{"compound": "MoAgNi2", "space_group": "Pmm2", "method": "revTPSS", "volume [Å³/atom]": 13.1}
{"compound": "HfZr2SSe5", "space_group": "P3m1", "method": "DFT (r2SCAN)", "effective mass of electrons [m₀]": 0.52}
{"compound": "In2GaSbAs2", "space_group": "I-4m2", "method": "PET-MAD-S 1.6 (machine-learned potential)", "shear modulus (VRH average) [GPa]": 27.08, "modulus of elasticity (Hill average) [GPa]": 69.38, "C11 [GPa]": 92.17, "C12 [GPa]": 24.28, "C13 [GPa]": 40.39, "C33 [GPa]": 80.25}
{"compound": "NiSc2S4", "space_group": "C2/m", "method": "r2SCAN+rVV10", "remark": "not the ground state", "B0 [GPa]": 48}
{"compound": "ZrTiCo2Cu2In2", "space_group": "P-4m2", "system": "ε_biax = +0.8% in the (110) plane", "method": "PET-MAD-S 1.6 (machine-learned potential)", "strain energy per atom [meV/atom]": 0.873, "mean in-plane stress (negative in compression) [GPa]": 1.137}
{"compound": "Ga2Al3O8", "space_group": "C2/m", "method": "MACE-MPA-0 (machine-learned potential)", "remark": "without LO-TO splitting", "highest Γ-point phonon frequency [cm⁻¹]": 705}
{"compound": "Ge5Si3", "space_group": "R3m", "system": "+2.4% uniaxial strain along [11-20], other dimensions held", "method": "hybrid DFT (HSE06)", "remark": "without LO-TO splitting", "highest Γ-point phonon frequency [cm⁻¹]": 411}
{"compound": "B5N2P2Sb", "space_group": "R3m", "method": "r2SCAN+SOC", "formation energy [eV/atom]": 0.16}